{"formula": "surface reaction CHCHC(CC)CHCHCC_ads → CCHC(CC)CHCHCC_ads + H_ads on single-crystal Ru(0001)", "xc": "rev-vdW-DF2", "C-H bond length in the transition state (breaking bond) [angstrom]": 1.61, "magnitude of the imaginary vibrational wavenumber at the saddle point, slab kept rigid [cm^-1]": 798, "Bader charge on the adsorbate in the transition state (net) [e]": -1.93, "zero-point energy contribution to the forward activation barrier [eV]": -0.09}
{"formula": "the reaction CH3CH(CH3)NCHCH3* → CH3CH(CH3)NCCH3* + H* on Si-terminated CoSi2(111)", "xc": "rev-vdW-DF2", "remark": "the barrier may be too low, as DFT didn't follow the whole path", "C-H bond length in the transition state (breaking bond) [angstrom]": 1.41, "magnitude of the imaginary vibrational wavenumber at the saddle point, slab kept rigid [cm^-1]": 318, "Bader charge on the adsorbate in the transition state (net) [e]": -0.65, "zero-point energy contribution to the forward activation barrier [eV]": -0.15}
{"formula": "the reaction (Cp)* → cyclo[CCHCHCHCH]* + H* on Si-terminated C49-TiSi2(021) (axes a < c < b)", "xc": "rev-vdW-DF2", "C-H bond length in the transition state (breaking bond) [angstrom]": 1.65, "magnitude of the imaginary vibrational wavenumber at the saddle point, slab kept rigid [cm^-1]": 912, "Bader charge on the adsorbate in the transition state (net) [e]": -1.12, "zero-point energy contribution to the forward activation barrier [eV]": -0.18}
{"formula": "elementary step cyclo[CH2CH2CH2CH2CH]* → cyclo[CH2CH2CH2CHCH]* + H* on the Ni(111) surface", "xc": "rev-vdW-DF2", "C-H bond length in the transition state (breaking bond) [angstrom]": 1.44, "magnitude of the imaginary vibrational wavenumber at the saddle point, slab kept rigid [cm^-1]": 774, "Bader charge on the adsorbate in the transition state (net) [e]": -0.22, "zero-point energy contribution to the forward activation barrier [eV]": -0.12}